Y3Ge2Si2 (P-1) by vdW-DF-C09 → calculated band-gap energy 0.0 eV
RhTaO4 (P2/c), (001) surface, 7.7 Å film by GW (G₀W₀@r2SCAN) → calculated band-gap energy 1.5 eV
CsRb2Ag3Sb2 (No. 166) by PBEsol+D3 → calculated band-gap energy 1.1 eV
HgZn2S2Te (Imm2), (100) surface, 8.0 Å film by HISS+SOC → calculated band-gap energy 2.7 eV